When Ge$_{11}$Si [Cm] ((010) biaxial strain, ε = -0.5%) is calculated with DFT (PBEsol), the volume is 22.5 Å³/atom.

When orthorhombic NbPO5 [Pnma] (-2% uniaxial strain along [100]) is calculated with DFT (PBEsol) (remark: doubtful), the hole mass (harmonic mean over directions) is 1.887 m_e.

We ran DFT (PBE) on ordered Ga$_{0.5}$Al$_{0.5}$P [P3m1] (at a pressure of 0.5 GPa) and found that its volume is 20.7 Å³/atom.

When BeMgS$_4$ [P2$_1$/c] is calculated with DFT (PBE) (remark: doubtful), the electron effective mass is 0.69 m_e.